Calculated properties

compound  method  remark  relative energy with the bulk monoclinic (P21/c) phase set to zero [meV per cation]
bulk tetragonal (P42/nmc) HfO2  r2SCAN on r2SCAN+rVV10 geometries  not checked against measurements  147.5
bulk polar orthorhombic (Pca21) ZrO2  LDA on r2SCAN+rVV10 geometries  not checked against measurements  40.1